formula	case	functional	remark	0 K thermochemical threshold energy [eV]
reaction WCl2Br3(g) + e⁻ → WCl2Br2⁺(g) + Br⁻(g) + e⁻	-	PBE0-D3(BJ)//ωB97X-D3(BJ)	not checked against measurements	6.78
I⁻ production by DEA to gas-phase MoO2I with MoO2 as the neutral fragment	-	B2GP-PLYP-D3(BJ)//ωB97X-D3(BJ)	not checked against measurements	0.48
appearance of Cl⁺ from gaseous HfCl3(OAc) under electron impact (co-products: HfCl2(OAc) + 2 e⁻)	-	PBE0-D3(BJ)//ωB97X-D3(BJ)	not checked against measurements	18.12
the gas-phase ion-pair formation e⁻ + SiMe3(NEtMe) → SiMe3⁻ + NEtMe⁺ (rearranged) + e⁻	-	r²SCAN-D4//ωB97X-D3(BJ)	not checked against measurements	8.34
gas-phase dissociative electron attachment e⁻ + MoPhCl5 → MoPhCl4⁻ + Cl	-	r²SCAN-D4//ωB97X-D3(BJ)	not checked against measurements	-2.05
the gas-phase ion-pair formation e⁻ + HfF4(OMe2) → HfF4⁻ + Me2O⁺ + e⁻	-	B2GP-PLYP-D3(BJ)//ωB97X-D3(BJ)	not checked against measurements	10.40
the gas-phase ion-pair formation e⁻ + SbMe2 → SbMe⁺ + CH3⁻ + e⁻	-	ωB97M-V//ωB97X-D3(BJ)	not checked against measurements	10.12
the gas-phase dissociative ionization e⁻ + HfF4 → HfF3⁺ + F + 2 e⁻	-	PBE0-D3(BJ)//ωB97X-D3(BJ)	not checked against measurements	14.81
H⁻ production by DEA to gas-phase MoH3 with MoH2 as the neutral fragment	-	B2GP-PLYP-D3(BJ)//ωB97X-D3(BJ)	not checked against measurements	1.86
the gas-phase dissociative ionization e⁻ + CuBr2 → CuBr⁺ + Br + 2 e⁻	-	PBE0-D3(BJ)//ωB97X-D3(BJ)	not checked against measurements; the double hybrid and the other functionals disagree	11.79
polar dissociation of an isolated C5F12 molecule by electron impact to isomerized CF3CFCF2CF2CF3⁺ and F⁻	parent molecule: perfluoropentane	PBE0-D3(BJ)//ωB97X-D3(BJ)	not checked against measurements	10.78
gas-phase dissociative ionization e⁻ + LaH(NHMe)2 → La(NHMe)2 + H⁺ + 2 e⁻	-	PBE0-D3(BJ)//ωB97X-D3(BJ)	not checked against measurements	16.40